First-principles data

Compound, Symmetry, Case, Method, Remark, Result
TiVCl6, "R-3, #148", transition: Curie, "r2SCAN+U fit to orders, mean field", -, TC^MFA (total-energy mapping) 47 K
TmHfNi4, F-43m, -, DFT (r2SCAN), 4f moments left out, net spin moment 0.00 Bohr magnetons per atom
K2PbO3, "C2/m, #12", -, DFT (r2SCAN), -, net spin moment 0.00 Bohr magnetons per atom
Fe3VO6, "R32, #155", -, r2SCAN+U, -, formation enthalpy -1.87 eV/atom
Ca3Cu2O4F2, "I4/mmm, #139", -, DFT (r2SCAN), -, formation enthalpy -2.61 eV/atom
Li3TaO4, "Pmn21, #31", -, G0W0 with the Bethe-Salpeter equation (from r2SCAN), -, lowest G₀W₀-BSE excitation energy at Q = 0 6.87 eV; calculated electron–hole binding energy counted in the optical gap E_opt 1.36 eV
Sr2OsO5, "C2/c, #15", -, a study of an altermagnet's splitting in HSE06 (with r2SCAN's k-mesh correction), -, average altermagnetic spin splitting (HSE06) 0.020 eV
CsLiF2, "C2/c, #15", -, DFT (r2SCAN), -, formation enthalpy -3.02 eV/atom